Simulation summary

According to DFT (r2SCAN), SnGeSi₂ (I4̄2d) (remark: signs depend on the cell's orientation) has an electronic part of the linear electro-optic coefficient r63 of -0.36 pm/V and an electronic part of the linear electro-optic coefficient r41 of -0.36 pm/V.